Computed values

formula; symmetry; system; method; remark; result
CHF3; #173; pressure: 3 GPa; HSE06+D3; doubtful; harmonic mean of the directional hole effective masses 7.468 m₀
NaBiTi2O6; R3; -1.2% biaxial strain in the (0001) plane; DFT (LDA); doubtful; harmonic mean of the directional hole effective masses 2.268 m₀
C10H4Cl2N4Se4; P21/c; -; HSE06+D3; doubtful; harmonic mean of the directional hole effective masses 2.045 m₀
Sr2Ca2Bi2Se; #139; -; WC; -; harmonic mean of the directional hole effective masses 0.139 m₀
CdInGaGeN4; #82; -3% [100] uniaxial strain, lateral dimensions fixed; MS0; -; "harmonic mean of the directional hole effective masses 0.271 m₀; total energy per atom referenced to zero strain 9.950 meV per atom; σ (uniaxial, tension positive) -7.270 GPa"
Na2HgSnSSe3; #8; -; DFT (r2SCAN); doubtful; harmonic mean of the directional hole effective masses 1.068 m₀
Ba3As2S8; #164; +1.5% equibiaxial strain in (0001), other strain components zero; BLYP; -; harmonic mean of the directional hole effective masses 0.872 m₀
Zn5HgTe6; #1; -; GLLB-SC; doubtful: the gap is so narrow that the bands may be inverted; harmonic mean of the directional hole effective masses 0.314 m₀
Al2Sn2O7; #15; -; revTPSS; doubtful; harmonic mean of the directional hole effective masses 1.631 m₀
Na2H4InO4Br; #129; -; GAM; doubtful; harmonic mean of the directional hole effective masses 1.802 m₀
CaLiSeF; #129; -; r2SCAN-L; doubtful; harmonic mean of the directional hole effective masses 0.853 m₀
Cu2CdSiSe2Te2; #42; -; TM; -; harmonic mean of the directional hole effective masses 0.249 m₀